First-principles data

Compound & Case & Method & Remark & Atoms-in-molecules charge on the reacting oxygen atom in the transition structure [e] & Atoms-in-molecules charge on the reacting silicon atom in the transition structure [e] & Atoms-in-molecules charge on the reacting bromine atom in the transition structure [e] & Atoms-in-molecules charge on the reacting hydrogen atom in the transition structure [e] \\
\hline
amorphous SiO$_2$ with a surface OH concentration of 4.1 × 10¹⁴ cm⁻² & etch step (*O)3SiF + HBr(g) → (*O)2SiBrF + *OH (HBr breaking the Si-O back bond), Si center, neighbors before reaction F (1.56 Å), O (1.61 Å), O (1.62 Å) and O (1.63 Å), scission of the 1.63 Å bond, 1.45 nm² cell & r2SCAN+rVV10 & one patch of a glass that a learned potential made; one site of one small amorphous model; the surface is metastable, as it has a lower form; charges from the smooth valence density & -1.50 & 3.13 & -0.63 & 0.68 \\